According to r2SCAN on HSE06 geometries, substitutional Ta on the Hf site (Ta_Hf) in orthorhombic Hf1 O2 (space group Pca21) (charge -2, spin 1/2, about C1 symmetry, nucleus: O with 4 Hf at 2.13 to 2.25 Å, 3.67 Å from the atom with the most spin) (remark: this charge is never the stable one; the electron may be partly the host's own) has a quadrupole coupling eQVzz/h of ¹⁷O of -1.60 MHz and a net spin on the atom (in its Voronoi cell) of 0.021 electrons. At the r2SCAN on HSE06 geometries level, Pd on Al's site in α-Al2O3 (space group R-3c) (charge -2, spin 1/2, about C1 symmetry, nucleus: O with 3 Al at 1.78 to 1.88 Å and 1 Pd at 2.41 Å, 2.41 Å from the atom with the most spin) shows a quadrupole coupling eQVzz/h of ¹⁷O of 2.91 MHz and a net spin on the atom (in its Voronoi cell) of 0.020 electrons. At the r2SCAN on HSE06 geometries level, a La–H defect pair (La_Zr–H_i) in monoclinic ZrO2 (charge -1, spin 1/2, about C1 symmetry, nucleus: O with 3 Zr at 2.13 to 2.21 Å and 1 La at 2.43 Å, 2.2 Å from the atom with the most spin) (remark: this charge is never the stable one) shows a quadrupole coupling eQVzz/h of ¹⁷O of 0.96 MHz and a net spin on the atom (in its Voronoi cell) of 0.046 electrons.